Computed values

BaYBS4 in C2/m, on the lattice of BaBiBS4 by HSE06 hybrid DFT → calculated minimum direct band gap 2.790 eV
orthorhombic CO₂ in C222₁, no. 20 by DFT-LDA → calculated minimum direct band gap 6.802 eV
orthorhombic SnGeSe₂ in Pmn2₁, no. 31, uniaxial [100] strain of +1%, laterally clamped by GW (G₀W₀@PBEsol) → calculated minimum direct band gap 1.218 eV
monoclinic Cd₆S₂SeTe₃ in Cm, no. 8 by HSE06 hybrid DFT → calculated minimum direct band gap 1.261 eV
trigonal Cd₂PbSe₂Te in P3m1, no. 156 by HSE06 hybrid DFT → calculated minimum direct band gap 1.134 eV
orthorhombic KSiO₂H in Cmcm, no. 63, in the unit cell of KCO₂H by DFT (PBEsol) → calculated minimum direct band gap 1.544 eV
rhombohedral Cd₃HgS₄ in R3m, no. 160, in the unit cell of HgZn₃S₄ by DD-r2SCANH → calculated minimum direct band gap 2.068 eV
orthorhombic Tl₂O₂ClBr in Pmm2, no. 25 by QSGW → calculated minimum direct band gap 2.847 eV
LaFCl2 in P63/mmc, +0.8% biaxial strain in the (0001) plane by HSE06+D3 (remark: doubtful: two programs disagree under rev-vdW-DF2) → calculated minimum direct band gap 6.017 eV
monoclinic C₁₀H₁₆N₄O₄ in P2₁/c, no. 14, P = 3 GPa by rVV10 → calculated minimum direct band gap 2.991 eV
monoclinic C₂H₆Mg in P2₁/c, no. 14 by HSE06+D3(BJ) → calculated minimum direct band gap 3.594 eV, direction-averaged hole mass mh (harmonic mean) 3.090 m₀
oxide argyrodite Li₆PO₅Br, ε_biax = +1.5% in the (001) plane, all other strains zero by DD-PBE0 → calculated minimum direct band gap 8.525 eV
rhombohedral CdRbK₃P₂ in R3m, no. 160 by HSE06 hybrid DFT → calculated minimum direct band gap 1.529 eV
monoclinic AlAgSe₂O₈ in C2/m, no. 12 by sX-LDA → calculated minimum direct band gap 4.588 eV
monoclinic C₆H₈N₂O₂Se in P2₁/c, no. 14, in the unit cell of C₆H₈N₂O₂S by HISS → calculated minimum direct band gap 4.150 eV
triclinic C₅H₄N₂O₃S₂ in P-1, no. 2 by DFT-LDA → calculated minimum direct band gap 2.312 eV
monoclinic FePTe in P2₁/c, no. 14 by DFT-LDA → calculated minimum direct band gap 0.845 eV
monoclinic GaAl₃Cd₂Te₈ in C2, no. 5 by PBEsol0 → calculated minimum direct band gap 2.988 eV
RbSc5Te4Se4 in Cm, +3.6% biaxial strain in the (001) plane, other dimensions held by HSE06 hybrid DFT → calculated minimum direct band gap 1.737 eV
Ba2SrWSe6 in C2/m by HSE06 hybrid DFT → calculated minimum direct band gap 0.621 eV
trigonal Zn₅Cd₃S₆Te₂ in P3m1, no. 156, +0.8% isotropic strain within the (0001) plane by DFT (PBEsol) → calculated minimum direct band gap 0.281 eV
trigonal Ta₂SrPb₃Se₉ in P-3m1, no. 164 by GW (G₀W₀@r2SCAN) → calculated minimum direct band gap 0.766 eV
hexagonal Sc₂KRbS₄ in P-6m2, no. 187 by HSE06 hybrid DFT → calculated minimum direct band gap 3.724 eV
orthorhombic Al₂In₃B₃P₈ in P222, no. 16 by HSE06 hybrid DFT → calculated minimum direct band gap 1.250 eV